Calculated properties

NH2 adsorbed at the a-Si3N4 surface with 4.3 nm⁻² F and 4.3 nm⁻² NH (adsorbed without dissociation, 0.86/nm²) was studied in HSE06-D3//r2SCAN+rVV10 (remark: not checked against measurements; one small patch, and a learned potential made the glass; the surface is metastable, as it has a lower form; a bond of the surface opens), where its adsorption energy (negative if bound) equals -1.50 eV. the gas-phase dissociative ionization e⁻ + MgCp(NEt2) → Mg(NEt2) + Cp⁺ + 2 e⁻ was studied in B2GP-PLYP-D3(BJ)//ωB97X-D3(BJ) (remark: not checked against measurements), where its thermochemical threshold energy at 0 K equals 11.83 eV. An ordered monolayer of the aminosilane C12H29NSi (O-H* + R-SiMe2(NMe2) → O-SiMe2R* + HNMe2, R = octyl) on α-quartz SiO2(10-10) with 7.6 vicinal silanols per nm² (surface density 2.55 molecules per nm², 2 in each cell) was studied in optB88-vdW on rev-vdW-DF2 geometries (remark: not checked against measurements), where its reaction energy per molecule (from the uncoated surface and the gas, negative if favourable) equals -1.49 eV. Within PBEsol ΔSCF on HSE06 geometries, a Ga atom (bonded to 5 O at 1.80 to 2.19 Å; 4.1 Å from the defect's centre; 0.9 Å into the amorphous InGaZnO4 from the interface) at C on O's site with added H (charge +7; 4.5 Å into the amorphous InGaZnO4 from the interface) in a stack of a-SiO2 on a-InGaZnO4 (remark: atoms' shifts narrowly missed their lab check; one small model of the interface; includes a wider rearrangement of the stack; an unsure alignment; atoms move off their sites) is found to have a core-level Ga 2p binding-energy shift (relative to the same atom without the defect) of 1.28 eV, an initial-state part of the Ga 2p shift (relative to the same atom without the defect) of 1.15 eV and a final-state (screening) part of the Ga 2p shift (relative to the same atom without the defect) of 0.13 eV. Within r2SCAN + harmonic transition-state theory, Ar migration by the interstitial mechanism in Ir [Fm-3m] (under 1 bar of Ar, as if the solution stayed dilute and no compound formed) (remark: not checked against measurements; the small cell strains the interstitial, raising its energy; the small cell strains the saddle, raising its energy) is found to have a log10 of the permeability in atoms/(m s) (100 °C) of -212.2, a log10 of the permeability in atoms/(m s) (400 °C) of -110.7 and a log10 of the permeability in atoms/(m s) (800 °C) of -63.6. An O atom (bonded to 2 In and 1 Zn at 1.94 to 2.24 Å) in amorphous In-Ga-Zn oxide (In:Ga:Zn = 5:1:6) (defect-free, quenched sample 7) was studied in r2SCAN with semicore states (remark: such values missed their lab check; a learned potential made the glass), where its quadrupole coupling C_Q of ¹⁷O equals 3.13 MHz. Within transition-state theory with Eckart tunneling on r2SCAN-D4//ωB97X-D3(BJ), RuOF4 + HF → Ru(OH)F5 (addition, gas phase) (remark: not checked against measurements; spin-contaminated; needs a change of spin, so may be far slower; another path, which needs no crossing of spins, may set the rate; may be far slower at low pressure) is found to have a log10 of the rate constant in cm³ molecule⁻¹ s⁻¹ (100 °C, triplet path, high-pressure limit) of -24.2, a log10 of the rate constant in cm³ molecule⁻¹ s⁻¹ (200 °C, triplet path, high-pressure limit) of -21.7, a log10 of the rate constant in cm³ molecule⁻¹ s⁻¹ (300 °C, triplet path, high-pressure limit) of -20.0 and a log10 of the rate constant in cm³ molecule⁻¹ s⁻¹ (400 °C, triplet path, high-pressure limit) of -18.7. Within DFT (r2SCAN), Re on V's site in V2N [P-31m] is found to have a Bader charge of Re of -0.08 e, a magnetic moment of Re of 0 μB, a relaxation volume of 2.2 Å³ and a shortest Re-N distance of 2.00 Å.